Simulation summary

- monoclinic HfO$_{2}$ [#14], Cu$_{Hf}$ defect, charge -3: DFT (r2SCAN) (remark: such values missed their lab check, which had only other elements; the frozen core may make Hf's shifts 10 to 20% too large) initial-state Hf 4f core-level binding energy shift relative to the pristine crystal for an atom 3.0 Å from the defect center -0.73 eV, initial-state Hf 4f core-level binding energy shift relative to the pristine crystal for an atom 3.3 Å from the defect center -0.63 eV, initial-state Hf 4f core-level binding energy shift relative to the pristine crystal for an atom 3.4 Å from the defect center -0.90 eV, initial-state Hf 4f core-level shift (CLS, binding-energy scale) from the perfect lattice for one atom in the shell 3.5 Å from the defect center, ranked 3rd of the shell's 3 site classes by decreasing value -0.79 eV, initial-state Hf 4f core-level shift (ΔBE) from pristine bulk for one atom in the shell 3.5 Å from the defect center, ranked 2nd of the shell's 3 site classes by decreasing value -0.64 eV, initial-state Hf 4f BE shift vs. pristine bulk (one atom at 3.5 Å from the defect center, highest-valued of 3 distinct environments there) -0.53 eV